Computed values

CdZn<sub>5</sub>S<sub>5</sub>Se in No. 146, neutral O<sub>i</sub>, 24-site supercell, all Δμ = 0 relative to the elemental phases
functional: AM05
remark: doubtful: it includes the strain energy of another functional's geometry
energy of formation: 0.1 eV

HfZrTi3N5 in I4mm, neutral Ti-on-Hf antisite, 50-atom cell, from the pure elements
functional: r²SCAN+SOC
remark: doubtful: it includes the strain energy of another functional's geometry
energy of formation: -0.1 eV

SrHN in No. 63
functional: LDA
remark: doubtful: it includes the strain energy of another functional's geometry
ΔE<sub>f</sub>: -0.9 eV/atom

Nb<sub>2</sub>CrMn in No. 225, (110)-oriented surface, 6.5 Å thick
functional: PBEsol
surface energy γ: 2.9 J m-2

IrPTe in No. 198, neutral V<sub>Ir</sub>, supercell of 24 atoms
functional: HSE06
calculated largest eigenvalue gap in the neighborhood of the Fermi level: 0.649 eV
calculated gap between the highest occupied and lowest unoccupied levels: 0.000 eV

ordered Cd<sub>0.75</sub>Zn<sub>0.25</sub>S<sub>0.25</sub>Te<sub>0.75</sub> in No. 160
functional: optPBE-vdW
remark: doubtful: the gap is so narrow that the bands may be inverted
directional harmonic mean hole mass ⟨1/m<sub>h</sub>*⟩⁻¹: 0.126 m_0

YPd<sub>2</sub>Ge<sub>2</sub> in No. 139, (100)-oriented surface, 8.4 Å thick
functional: MACE-MPA-0 (machine-learned potential)
surface energy γ: 1.2 J m-2

Ca<sub>2</sub>Cu<sub>3</sub>O<sub>5</sub> in No. 65
functional: WC
density of electronic states g(E) within roughly 0.2 eV on either side of the Fermi level: 0.302 states/eV per atom